Computed values

Within vdW-DF3-opt1, Hf<sub>2</sub>Ru in I4/mmm, #139 (on the lattice of Ti2Ru) is found to have a density of states within about 0.2 eV of the Fermi energy of 0.711 states/eV per atom and an average band velocity magnitude at E<sub>F</sub> of 4.734 10⁵ m/s. Within GGA-PBEsol, Ba<sub>2</sub>Sc<sub>2</sub>P<sub>2</sub>C in I4/mmm, #139 (remark: without LO-TO splitting) is found to have a highest Γ-point phonon frequency of 446 cm⁻¹. Within MS1, RbKLi<sub>2</sub>Se<sub>2</sub> in P4mm, #99 (+3% biaxial strain in the (110) plane) is found to have an average volume per atom of 27 Å^3/atom. MgCu<sub>2</sub>SiS<sub>4</sub> in I-42m, #121 was studied in DFT-LDA, where its B<sub>0</sub> equals 89 GPa. Within GGA-PBEsol, TiZn<sub>2</sub>Si in P4/mmm, #123 is found to have a lowest q = 0 optical phonon frequency ν<sub>opt</sub> (minus sign if imaginary) of 158.4 cm⁻¹. RhGeO4 in Cmmm was studied in r²SCAN (remark: without LO-TO splitting), where its highest Γ-point phonon frequency equals 818 cm⁻¹. Ba<sub>4</sub>CaSe<sub>5</sub> in I4/mmm, #139 was studied in r²SCAN (remark: doubtful), where its m<sub>e</sub>* equals 0.44 m_0. La2Ru2SiGe in Imma was studied in HSE, where its ΔE<sub>f</sub> equals -0.9 eV per atom. Within r2SCAN+SOC, SrRhSi<sub>3</sub> in I4mm, #107 is found to have an average volume per atom of 18 Å^3/atom. Within r²SCAN, CsRb<sub>3</sub>Na<sub>2</sub>P<sub>2</sub> in P3m1, #156 is found to have an average volume per atom of 35 Å^3/atom. Sn<sub>3</sub>S<sub>4</sub>Se<sub>2</sub> in P3m1, #156 was studied in r2SCAN+D3(BJ), where its average volume per atom equals 24 Å^3/atom. Within GGA-PBEsol, PNO in Cc, #9 (-1.5% biaxial strain in the (001) plane) (remark: without LO-TO splitting) is found to have a highest Γ-point phonon frequency of 1273 cm⁻¹. Within DFT-LDA, Hf<sub>2</sub>S<sub>3</sub>Se in Pm, #6 (-2.25% biaxial strain in the (100) plane, other dimensions held) is found to have a strain energy E<sub>s</sub> of 13.67 meV per atom and a mean in-plane normal stress in the tension-positive convention of -4.284 GPa. HfTi3Si2C6 in P3m1 (+1.5% biaxial strain in the (0001) plane) was studied in PET-OMat-S (machine-learned potential), where its average volume per atom equals 13 Å^3/atom. In<sub>2</sub>Ga<sub>3</sub>Sb<sub>5</sub> in Imm2, #44 was studied in HSE, where its calculated minimum direct band gap equals 0.414 eV. Experimentally, Ga0.6In0.4Sb (alloy, F-43m) has a band gap of 0.4 eV (polycrystal, 300 K, electrical and optical). Within HSE, LaIrSb in P63/mmc is found to have a density of states within about 0.2 eV of the Fermi energy of 0.884 states/eV per atom. Within PET-OMAD-S (machine-learned potential), GaAlAsSb in Pmc2<sub>1</sub>, #26 is found to have an average volume per atom of 26 Å^3/atom. CeCuGe in P63/mmc was studied in GGA-PBEsol (remark: without LO-TO splitting), where its highest Γ-point phonon frequency equals 236 cm⁻¹. Within r²SCAN, BeO in P4<sub>2</sub>/mnm, #136 (-2% biaxial strain in the (110) plane) is found to have a calculated minimum direct band gap of 8.332 eV. Measurements on unstrained BeO (bromellite, P63mc) find a band gap of 10.2 eV. Within RPA@r2SCAN, half-Heusler MgCuSn is found to have a ΔE<sub>f</sub> of -0.2 eV per atom. Within r²SCAN, InGa3P3Sb in Pm (remark: without LO-TO splitting) is found to have a highest Γ-point phonon frequency of 347 cm⁻¹. Zn2Ga2O5 in R3m (+1.5% biaxial strain in the (10-10) plane) was studied in HSE, where its calculated band gap E<sub>g</sub> equals 2.9 eV. Sc2IrAg in Immm was studied in PET-OMat-S (machine-learned potential), where its frequency of the highest optical mode at Γ in the computed cell equals 262.8 cm⁻¹. Mg<sub>2</sub>HfZn<sub>3</sub> in P4/mmm, #123 was studied in r²SCAN, where its ΔE<sub>f</sub> equals -0.1 eV per atom. Within PBEsol+D3(BJ), InAlP2 in P3m1 (+1.5% biaxial strain in the (0001) plane) is found to have a strain energy E<sub>s</sub> of 5.093 meV per atom and a mean in-plane normal stress in the tension-positive convention of 2.357 GPa. CaZn2Ga4 in I4/mmm was studied in GGA-PBEsol, where its ΔE<sub>f</sub> equals -0.2 eV per atom. RbSbTe<sub>2</sub> in R3m, #160 was studied in HSE, where its m<sub>e</sub>* equals 0.16 m_0. LiLuNiSn in F-43m, #216 (+2% biaxial strain in the (001) plane) was studied in DFT-LDA (remark: without LO-TO splitting), where its highest Γ-point phonon frequency equals 381 cm⁻¹. Within PBEsol+SOC, TiCo<sub>2</sub>Sn in Fm-3m, #225 (on the lattice of HfCo2Sn) is found to have a magnetic moment per atom of 0.5 μB/atom. When unstrained TiCo2Sn (full Heusler, Fm-3m) is measured, the saturation moment per atom is 0.49 μB. Within HSE, Sr2PdTeO6 in C2/m is found to have a calculated band gap E<sub>g</sub> of 3.2 eV. CsCl<sub>3</sub> in R-3m, #166 (on the lattice of CsBr3) was studied in HISS, where its calculated band gap E<sub>g</sub> equals 4.8 eV. Within r²SCAN, Bi<sub>2</sub>O<sub>2</sub>Te in I4/mmm, #139 (+1.6% biaxial strain in the (001) plane) (remark: without LO-TO splitting) is found to have a highest Γ-point phonon frequency of 371 cm⁻¹.